When Mg$_4$Al$_3$ [P6/mmm, No. 191] is calculated with r²SCAN, the heat of formation is 0.0 eV/atom.